Calculated properties

Compound	Space group	Case	Theory	Remark	Result
La9Mn2Sn3	P-3m1	-	BLYP	-	DOS near EF (about ±0.4 eV) 0.753 states/eV per atom
Fe2PdPtTe8	C2/m	(001) in-plane biaxial strain of +1%	v2-sregTM	-	DOS near EF (about ±0.4 eV) 0.528 states/eV per atom; spin polarisation in the vicinity of the Fermi level -27.76 %; maximum local spin moment 1.147 μB
C6H12AgN2O8	P-1	at 4 GPa	rVV10	doubtful: the average over energy may be far from the value at the Fermi level itself, and can even change the other way	DOS near EF (about ±0.4 eV) 0.098 states/eV per atom
Hf6Co4Cu5Au	Amm2	-0.8% [001] uniaxial strain	MS0	-	DOS near EF (about ±0.4 eV) 0.712 states/eV per atom
CdGeTeO6	P-31m	-	r2SCAN+D3(BJ)	-	DOS near EF (about ±0.4 eV) 0.562 states/eV per atom
Sn3CoNi12	P4/mmm	-	DFT-PBEsol	-	DOS near EF (about ±0.4 eV) 0.954 states/eV per atom; spin polarisation in the vicinity of the Fermi level -36.30 %; maximum local spin moment 1.889 μB
Sc3TiN2	P63/mmc	external pressure of 6 GPa	DFT-r2SCAN	-	DOS near EF (about ±0.4 eV) 0.630 states/eV per atom
Ti2PtSiGe	Pmc21	-	DFT-HSE06	-	DOS near EF (about ±0.4 eV) 0.428 states/eV per atom